DFT results

| Formula | Space group | System | observed | Functional | Remark | Surface formation energy [J m-2] |
|---|---|---|---|---|---|---|
| Zr₂Nb₃Re(0001) surface | No. 166 | - | - | r²SCAN | - | 2.49 |
| Li₅GaGe₂O₈(010) surface | No. 9 | - | - | r²SCAN | - | 0.97 |
| BaSr₂SiO₅(112) surface | No. 140 | - | - | r²SCAN | - | 1.03 |
| LiNbO3-type LiTaO₃(11-26) surface | - | - | - | r2SCAN+rVV10 | - | 1.73 |
| Th₅AsSe₄(010) surface | No. 71 | - | - | r²SCAN | - | 0.68 |
| PmIrSi₂(110) surface | No. 63 | - | - | r²SCAN | - | 1.55 |
| Cs₂HfO₃(311) surface | No. 63 | - | - | r²SCAN | - | 0.48 |
| HfGeO₄(001) surface | No. 88 | - | - | r2SCAN+rVV10 | - | 1.44 |
| Ba₂CdAs₂(023) surface | No. 36 | - | - | r2SCAN+rVV10 | may be polar | 0.73 |
| Zr3SiO | Cmcm | (132) surface | - | r²SCAN | - | 1.89 |
| Ag₂CdGeTe₂Se₂(101) surface | No. 5 | - | - | r2SCAN+rVV10 | - | 0.40 |
| MgCoGa₂(001) surface | No. 63 | spin polarization neglected | - | r²SCAN | - | 1.31 |
| Dy₃U₂Ru₄(001) surface | No. 12 | - | - | r²SCAN | - | 1.38 |
| La₂Pd₂O₇(110) surface | No. 227 | - | - | r²SCAN | may be polar | 1.30 |
| Hg₈Bi(11-2) surface | No. 2 | - | - | r²SCAN | - | 0.24 |
| ErPt | Pnma | (101) surface | - | r²SCAN | - | 1.36 |
| OsZn₁₅Sn₁₆As₂₄N₈(101) surface | No. 1 | - | - | r²SCAN | - | 0.66 |
| TiAl3-type Pd₃In(112) surface | No. 139 | - | - | r²SCAN | - | 1.30 |
| BiInO₄(110) surface | No. 13 | - | - | r²SCAN | - | 0.97 |
| ordered Sn₀.₈Ge₀.₂Te₀.₈Se₀.₂(10-17) surface | No. 160 | - | - | r2SCAN+rVV10 | - | 0.37 |
| SiO₂(20-1) surface | No. 12 | - | SiO2 (phase not stated): mean surface energy 0.287 J/m² | r2SCAN+rVV10 | perhaps lowered by a distortion | 1.07 |
| 4H-SiC(10-16) surface | - | - | SiC (phase not stated): mean surface energy 2.8 J/m² (ceramic) | r2SCAN+rVV10 | may be polar | 3.70 |
| Sb3O4F | P2/c | (100) surface | - | r2SCAN+rVV10 | may be polar | 1.10 |
| ScSe₃(102) surface | No. 11 | - | - | r2SCAN+rVV10 | - | 0.33 |
| Sr₆P₃N(010) surface | No. 14 | - | - | r²SCAN | - | 0.60 |
| MAX-phase Ti₂GeC(10-11) surface | - | - | - | r2SCAN+rVV10 | - | 2.36 |
| Hf₄NiIr(310) surface | No. 97 | - | - | r²SCAN | - | 2.04 |
| Ni₅SiB(103) surface | No. 125 | spin polarization neglected | - | r²SCAN | - | 2.44 |
| CaMg₃Zn₁₂Te₁₆(116) surface | No. 119 | - | - | r²SCAN | - | 0.47 |
| SrAl₁₂(310) surface | No. 139 | - | - | r²SCAN | - | 0.90 |
| ordered ZnSe₀.₅S₀.₅(102) surface | No. 122 | - | - | r²SCAN | - | 0.48 |
| Mn₁₆TiSi₁₅O₄₈(-111) surface | No. 1 | - | - | r2SCAN+U | - | 0.86 |